Calculated properties

According to HSE06+D3(BJ), a sheet of HfSSe [P21/m] (1 layer) has a computed E_gap of 1.53 eV.

According to DFT-r2SCAN, a KCaSbI6(11-20) slab [No. 149] (11.8 Å thick layer) has a computed E_gap of 2.10 eV.

At the DFT-HSE06 level, a ScCuSSe(110) slab [No. 12] (10.7 Å thick layer) shows a computed E_gap of 2.22 eV.

At the DFT-HSE06 level, Ta2NiPtSi2 [No. 115] shows a computed E_gap of 0.00 eV.

According to HISS, a ZrCu3(0001) slab [No. 194] (6.3 Å thick layer) has a computed E_gap of 0.00 eV.

According to CAM-B3LYP, SrMgZnF6 [No. 149] has a computed E_gap of 10.93 eV.

At the DFT-HSE06 level, the (11-20) surface of Pd5AgSn3 [P63/mcm] (7.9 Å film) shows a computed E_gap of 0.00 eV.

At the DFT-r2SCAN level, a Hf3Au5(110) slab [No. 123] (9.9 Å thick layer) shows a computed E_gap of 0.00 eV.